With DFT-r2SCAN, we obtain for Sr2Si5 (Amm2) a magnetization M of 0.00 μ_B/atom.

Calculations on LiCuMnS2 (Fdd2) with DFT-HSE06 yield a magnetization M of 0.00 μ_B/atom.

With r2SCAN+D3, we obtain for OsC2O2I3 (Cm) a magnetization M of 0.00 μ_B/atom.

Calculations on LiZr2N3 (R3m) with DFT-r2SCAN yield a magnetization M of 0.00 μ_B/atom.

With DFT-r2SCAN, we obtain for Au2CdBi (P-6m2) a magnetization M of 0.00 μ_B/atom.

Calculations on BaGe2S5 (Cm) with HSEsol yield a magnetization M of 0.00 μ_B/atom.

With DFT-PBE, we obtain for Ge5B2O13 (C2) a magnetization M of 0.00 μ_B/atom.

Calculations on ordered CsI0.8Br0.2 (R-3m) with r2SCAN+rVV10 yield a magnetization M of 0.00 μ_B/atom.

With DFT-r2SCAN, we obtain for Fe2CoP (I-4) a magnetization M of 1.50 μ_B/atom.

Calculations on YRu2B2 (Fddd) with DFT-r2SCAN yield a magnetization M of 0.00 μ_B/atom.

With DFT-r2SCAN, we obtain for Li3SCl (R3c) a magnetization M of 0.00 μ_B/atom.

With DFT-r2SCAN, we obtain for Na5FeO3 (Cm) a magnetization M of 0.00 μ_B/atom.